First-principles data

Crystal & Space group & Case & Method & Remark & Result \\
\hline
tetragonal Zr3SiO8 & I-42m & - & r²SCAN & - & atomic volume 10.7 A^3/atom \\
trigonal BiMg2AlTe2 (11-20) surface & P3m1 & - & r2SCAN+rVV10 & - & E_vac − E_VBM 5.15 eV \\
monoclinic Cs5SnBi2P & P2_1/c & - & r2SCAN+rVV10 & - & highest principal lattice thermal conductivity (LTC) at 300 K from an r2SCAN phonon BTE calculation 0.37 W/m-K \\
rhombohedral MgMnGe2O6 & R3 & temperature: 300 & r2SCAN+U & without scattering by spins & largest eigenvalue of κ_lat (r2SCAN+U, phonon BTE, T = 300 K) 13.38 W/m-K; average κL at 300 K without isotope scattering (r2SCAN+U, phonon BTE) 12.22 W/m-K; κL along a at 300 K (BTE, r2SCAN+U) 13.38 W/m-K; b-axis lattice thermal conductivity κl at T = 300 K from Boltzmann transport theory at the r²SCAN+U level 13.38 W/m-K; phonon thermal conductivity in the c direction at 300 K from the BTE with r2SCAN+U force constants 9.46 W/m-K \\
monoclinic BaS8 & C2 & element: Ba & r2SCAN, harmonic & - & min. optical phonon freq. at Γ (DFT-r2SCAN, neg. if imag.) 51 cm-1; r2SCAN frequency of the highest-lying Γ phonon before the LO-TO correction 479 cm-1; minimum r2SCAN phonon frequency at cell-doubling zone-boundary points (negative if imaginary) 16 cm-1; r2SCAN most negative phonon frequency (0 if no imaginary modes) 0 cm-1; maximum phonon wavenumber at the r2SCAN level 485 cm-1; mean phonon wavenumber at the r²SCAN level 206 cm-1 \\
rhombohedral MgFe2PdO6 & R3 & - & r2SCAN+U & - & incompressibility 200 GPa \\
rhombohedral AuInO2 & R-3m & - & r2SCAN+rVV10 & - & incompressibility 146 GPa \\
trigonal Hf2Co2SnSb & P321 & - & r²SCAN & - & net magnetic moment μ 0.00 μB per atom \\
rhombohedral Ir4Sb9As3 & R3 & - & r²SCAN & - & G 73 GPa; Young's modulus (Y) 181 GPa \\
pyrite-type CdS2 & - & temperature: 900, bands: hse06, carriers: electrons, doping: 19 & phonons at Γ and the response to a field (r2SCAN+rVV10) & - & static relative permittivity supplied to AMSET 12.6; effective polar optical phonon energy ħω_po 25 meV \\
tetragonal Ti5Sn2H8 & P4/mmm & - & PBEsol with the coupling to phonons & - & electronic heat capacity coefficient γel 26.37 mJ/(mol K²) \\
orthorhombic Ag2Au4Bi & Cmcm & - & r²SCAN & - & E_form -0.01 eV per atom \\
Rb2ZnAlAs2Br & Cmme & - & r²SCAN & - & incompressibility 28 GPa \\
tetragonal Rb3TbF6 & I4/mmm & - & at 0 K, the Pockels tensor & - & largest component of the clamped Pockels tensor 0.00 pm/V; maximum ratio of clamped n³r to the dielectric constant in the field direction 0.00 pm/V; clamped n³r along the optimal direction 0.0 pm/V \\
rhombohedral K2Sr6Cd7Ge39 (21-31) surface & R3 & - & r2SCAN+rVV10 & perhaps lowered by a distortion & surface energy 0.81 J m⁻² \\
orthorhombic MgBe2Cl6 & Pbcn & - & HSE & - & E_form -1.63 eV per atom \\
Zr2H3S2 & R3m & - & r²SCAN & - & density 4.86 g/cm3; formation energy with respect to competing phases 90 meV atom⁻¹; E_coh per atom 4.52 eV per atom; N(EF) 0.55 per eV per atom \\
rhombohedral calcium titanate & R3c & - & r2SCAN, for one domain at 0 K & - & absolute c-axis piezoelectric strain coefficient d33 30.0 pC/N \\
hexagonal TlMo3Te3 & P6_3/m & - & r2SCAN+rVV10 & - & incompressibility 43 GPa \\
monoclinic Ba3GaN3 & P2_1/c & temperature: 900, bands: hse06, carriers: electrons, doping: 19 & phonons at Γ and the response to a field (r2SCAN) & - & static relative permittivity supplied to AMSET 24.4; effective polar optical phonon energy ħω_po 44 meV \\
tetragonal FeZnGa2 & P4_2/mnm & - & r²SCAN & - & E_form -0.04 eV per atom \\
triclinic Na2Al4O7 & P-1 & - & HSE & - & calculated band-gap energy 5.72 eV \\
CsGa3Se5 & P21/c & - & DD-r2SCANH with spin-orbit coupling & - & difference between the lowest direct and fundamental band gaps (E_dir − Eg) in DD-r2SCANH 0.01 eV \\
orthorhombic cadmium diphosphide & Pna2_1 & - & r2SCAN's bands fitted to HSE06's (with spin-orbit coupling) & - & input bandgap (HSE06+SOC) 2.10 eV \\